DFT results

an O vacancy with added Cl near the interface of amorphous Al2O3 on amorphous InGa3Zn2O8, 0.3 Å into the amorphous InGa3Zn2O8 from interface 1 | r2SCAN meta-GGA (remark: one site in one model; shallow levels aren't counted) | stable charge state across the a-InGa$_{3}$Zn$_{2}$O$_{8}$ band gap: 1 e